intermetallic TaPd₂Al in P4/mmm; PBEsol+DMFT; largest lasting moment of a d shell in the paramagnet: 0.011 μB; largest instantaneous moment of a d shell: 0.746 μB; mass enhancement of the quasiparticles: 1.010
Cl₂Cs₂I₂Sn in I4/mmm, (100) biaxial strain, ε = -0.8%; HISS+SOC; lowest optical phonon at the zone centre (negative if imaginary): -100.5 cm⁻¹